Within transition-state theory on rev-vdW-DF2//r2SCAN+rVV10 (no better than guessing on published processes), the initial uptake of (cyclopentadienyl)tris(dimethylamido)hafnium with no inhibitor on W(110), with half a layer of O in threefold hollows (2×1) versus amorphous SiO2 with 4.1 OH per nm² (precursor pressure at the surface 10 Pa) (remark: this method missed its lab check on sticking probabilities; first steps on ideal surfaces, not a film's selectivity; one patch of a glass that a learned potential made; the limits are for a further step that takes 1 s or no time; the slab has a lower form; this approach missed its lab check on selectivity; uptake on O-covered W may be too high) is found to have a lower limit of log10 of the uptake rate on O-covered W over that on SiO2 (150 °C) of -2.5, a lower limit of log10 of the uptake rate on O-covered W over that on SiO2 (250 °C) of -6.7, a lower limit of log10 of the uptake rate on O-covered W over that on SiO2 (350 °C) of -7.7, a upper limit of log10 of the uptake rate on O-covered W over that on SiO2 (150 °C) of 0.0, a upper limit of log10 of the uptake rate on O-covered W over that on SiO2 (250 °C) of 0.0 and a upper limit of log10 of the uptake rate on O-covered W over that on SiO2 (350 °C) of 0.0.